{"compound": "reduced-density amorphous InGaZnO₄ (ρ = 4.75 g cm⁻³)", "system": "O atom (bonded to 3 In at 2.02 to 2.12 Å), defect-free quenched configuration #3", "method": "HSE06 on r2SCAN geometries", "remark": "such values missed their lab check; a learned potential made the glass", "quadrupole coupling C_Q of ¹⁷O [MHz]": 3.89}